First-principles data

We ran r²SCAN+rVV10 on Bi3SbAs4 (Pm-3m) (remark: metallic, and in good metals electrons carry most of the heat) and found that its Pugh's ductility index (B/G) is 1.66, its longitudinal wave speed c_L is 3.95 km s⁻¹, its transverse wave speed c_T is 2.29 km s⁻¹, its average speed of sound is 2.54 km s⁻¹, its T_Debye is 255 K and its theoretical minimum κ_L is 0.54 W/mK. We ran r2SCAN meta-GGA on La3ON2 (Immm, no. 71) (remark: metallic, and in good metals electrons carry most of the heat) and found that its Pugh's ductility index (B/G) is 1.89, its longitudinal wave speed c_L is 5.65 km s⁻¹, its transverse wave speed c_T is 3.15 km s⁻¹, its average speed of sound is 3.50 km s⁻¹, its T_Debye is 398 K and its theoretical minimum κ_L is 0.97 W/mK. We ran r2SCAN meta-GGA on Ca2B6O11 (P21/c, no. 14) and found that its Pugh's ductility index (B/G) is 1.55, its longitudinal wave speed c_L is 7.98 km s⁻¹, its transverse wave speed c_T is 4.70 km s⁻¹, its average speed of sound is 5.21 km s⁻¹, its T_Debye is 727 K and its theoretical minimum κ_L is 2.1 W/mK. We ran r²SCAN+U on tetragonal bilayer Ruddlesden–Popper La3Ni2O7 (remark: metallic, and in good metals electrons carry most of the heat) and found that its Pugh's ductility index (B/G) is 2.09, its longitudinal wave speed c_L is 6.31 km s⁻¹, its transverse wave speed c_T is 3.41 km s⁻¹, its average speed of sound is 3.81 km s⁻¹, its T_Debye is 488 K and its theoretical minimum κ_L is 1.4 W/mK. We ran r2SCAN meta-GGA on NbVZn4 (F-43m, no. 216) (remark: metallic, and in good metals electrons carry most of the heat) and found that its Pugh's ductility index (B/G) is 1.58, its longitudinal wave speed c_L is 5.14 km s⁻¹, its transverse wave speed c_T is 3.01 km s⁻¹, its average speed of sound is 3.34 km s⁻¹, its T_Debye is 410 K and its theoretical minimum κ_L is 1.1 W/mK. We ran r2SCAN meta-GGA on LaMg3Ge2 (C2/m) (remark: metallic, and in good metals electrons carry most of the heat) and found that its Pugh's ductility index (B/G) is 2.05, its longitudinal wave speed c_L is 4.67 km s⁻¹, its transverse wave speed c_T is 2.54 km s⁻¹, its average speed of sound is 2.83 km s⁻¹, its T_Debye is 299 K and its theoretical minimum κ_L is 0.68 W/mK. When CaB2S4 (R-3, no. 148) is calculated with r2SCAN meta-GGA, the Pugh's ductility index (B/G) is 2.82, the longitudinal wave speed c_L is 4.61 km s⁻¹, the transverse wave speed c_T is 2.26 km s⁻¹, the average speed of sound is 2.54 km s⁻¹, the T_Debye is 275 K and the theoretical minimum κ_L is 0.67 W/mK. We ran r2SCAN meta-GGA on Y3MnS6 (Cmc21, no. 36) and found that its Pugh's ductility index (B/G) is 2.88, its longitudinal wave speed c_L is 5.16 km s⁻¹, its transverse wave speed c_T is 2.51 km s⁻¹, its average speed of sound is 2.82 km s⁻¹, its T_Debye is 296 K and its theoretical minimum κ_L is 0.70 W/mK. When Tb7FeI12 (R-3, no. 148) is calculated with r²SCAN+rVV10, the Pugh's ductility index (B/G) is 1.52, the longitudinal wave speed c_L is 2.59 km s⁻¹, the transverse wave speed c_T is 1.53 km s⁻¹, the average speed of sound is 1.70 km s⁻¹, the T_Debye is 152 K and the theoretical minimum κ_L is 0.29 W/mK. We ran r2SCAN meta-GGA on Sc4AuAl3 (P4/mmm) (remark: metallic, and in good metals electrons carry most of the heat) and found that its Pugh's ductility index (B/G) is 2.23, its longitudinal wave speed c_L is 5.35 km s⁻¹, its transverse wave speed c_T is 2.83 km s⁻¹, its average speed of sound is 3.17 km s⁻¹, its T_Debye is 351 K and its theoretical minimum κ_L is 0.85 W/mK. We ran r2SCAN meta-GGA on CuAl2Cr3S8 (R3m, no. 160) and found that its Pugh's ductility index (B/G) is 1.97, its longitudinal wave speed c_L is 6.77 km s⁻¹, its transverse wave speed c_T is 3.73 km s⁻¹, its average speed of sound is 4.15 km s⁻¹, its T_Debye is 476 K and its theoretical minimum κ_L is 1.2 W/mK. We ran r2SCAN meta-GGA on Sc3SnO (P4/mbm, no. 127) (remark: metallic, and in good metals electrons carry most of the heat) and found that its Pugh's ductility index (B/G) is 2.00, its longitudinal wave speed c_L is 5.83 km s⁻¹, its transverse wave speed c_T is 3.19 km s⁻¹, its average speed of sound is 3.56 km s⁻¹, its T_Debye is 407 K and its theoretical minimum κ_L is 1.0 W/mK. When Mn3C2 (Pnma, no. 62) is calculated with r2SCAN meta-GGA (remark: metallic, and in good metals electrons carry most of the heat), the Pugh's ductility index (B/G) is 1.31, the longitudinal wave speed c_L is 7.24 km s⁻¹, the transverse wave speed c_T is 4.45 km s⁻¹, the average speed of sound is 4.91 km s⁻¹, the T_Debye is 699 K and the theoretical minimum κ_L is 2.1 W/mK. When MgNbZn6 (P4/mmm, no. 123) is calculated with r2SCAN meta-GGA (remark: metallic, and in good metals electrons carry most of the heat), the Pugh's ductility index (B/G) is 2.59, the longitudinal wave speed c_L is 4.58 km s⁻¹, the transverse wave speed c_T is 2.32 km s⁻¹, the average speed of sound is 2.60 km s⁻¹, the T_Debye is 312 K and the theoretical minimum κ_L is 0.83 W/mK. We ran r2SCAN meta-GGA on HoP (Fm-3m) (remark: metallic, and in good metals electrons carry most of the heat) and found that its Pugh's ductility index (B/G) is 1.38, its longitudinal wave speed c_L is 5.03 km s⁻¹, its transverse wave speed c_T is 3.06 km s⁻¹, its average speed of sound is 3.38 km s⁻¹, its T_Debye is 357 K and its theoretical minimum κ_L is 0.78 W/mK. We ran r2SCAN meta-GGA on Mg6In5Al (Immm, no. 71) (remark: metallic, and in good metals electrons carry most of the heat) and found that its Pugh's ductility index (B/G) is 2.23, its longitudinal wave speed c_L is 4.10 km s⁻¹, its transverse wave speed c_T is 2.17 km s⁻¹, its average speed of sound is 2.43 km s⁻¹, its T_Debye is 258 K and its theoretical minimum κ_L is 0.60 W/mK.